r2SCAN+U predicts that tetragonal AgF6KNi2 in P4/mmm, No. 123 has a V/N of 13 Å3/atom.

PBE predicts that orthorhombic Cs6Te2Tl in Immm, No. 71 has a V/N of 64 Å3/atom.